{"compound": "clean TiN(100) surface", "system": "reaction MoCp2H2 → MoH2(C5H5)* + C5H5* (MoCp2H2 = bis(cyclopentadienyl)dihydridomolybdenum) at a full inhibitor layer of aniline (bound by aniline → C6H6N* + ½ H2; 4.5 per nm²), 1.78 nm² slab cell, gas phase at 10 Pa", "method": "transition-state theory on rev-vdW-DF2//r2SCAN+rVV10", "remark": "not checked against measurements; from a constrained structure, not a true saddle; the inhibitors move aside, over an unknown barrier; with estimated vibrations", "log10 of the reactive sticking coefficient at 250 °C": -45.5}